When Hf₂TiNbO [P4/mmm] is calculated with r²SCAN, the bulk resistivity times mean free path along the axis where the product is largest is 12.2 ×10⁻¹⁶ Ω m² and the transport spin polarization is 3 %. When C₄₄H₂₄N₄ [P1̄] is calculated with HSE, the calculated band-gap energy is 0.73 eV. We ran r2SCAN+rVV10 on BaBi₂O₄ [C2/m] and found that its B/G is 1.56, its longitudinal wave speed cL is 2.64 km s⁻¹, its vt is 1.55 km s⁻¹, its Debye-averaged speed of sound is 1.72 km s⁻¹, its T_Debye is 193 K and its κL,min is 0.45 W/(m K). We ran r²SCAN on ScGa₂Al₆ [C2/m] and found that its minimum Ga–Al interatomic distance is 2.72 angstrom, its closest Al–Al contact distance is 2.75 angstrom and its minimum Sc–Ga interatomic distance is 2.81 angstrom.